Calculated properties

According to DD-RSH-CAM, interstitial Ta in InAlP2 (P-4m2) has a shortest Ta–P separation, defect charge +5 of 2.38 Å, a shortest Ta–P separation, defect charge +4 of 2.40 Å, a shortest Ta–P separation, defect charge +2 of 2.68 Å, a shortest Ta–Al separation, defect charge +1 of 2.66 Å, a shortest Ta–Al separation, defect charge 0 of 2.66 Å and a shortest Ta–Al separation, defect charge -1 of 2.62 Å.